Computed values

a-SiO₂ with an OH site density of 4.1 sites/nm², reaction [C4H7O2]* + Ru(EtCp)2 → EtCp* + [C4H7O2]Ru(EtCp) (Ru(EtCp)2 = bis(ethylcyclopentadienyl)ruthenium) at a full inhibitor layer of butanoic acid (bound by nPrCOOH + OH* → C4H7O2* + H2O; 3.4 per nm²), 1.45 nm² cell, gas at 10 Pa by transition-state theory on HSE06-D3(BJ)//r2SCAN+rVV10 (remark: not checked against measurements; a higher saddle may lie on the way; from a constrained structure, not a true saddle; one patch of a glass that a learned potential made; the by-product is still bonded; the separated products may be too high; the slab has a lower form; with estimated vibrations) => log10 of the net rate per site in s⁻¹ at 150 °C, for this reaction in the absence of competing ones -46.3, log10 of the net rate per site in s⁻¹ at 250 °C, for this reaction in the absence of competing ones -38.1, log10 of the net rate per site in s⁻¹ at 350 °C, for this reaction in the absence of competing ones -32.5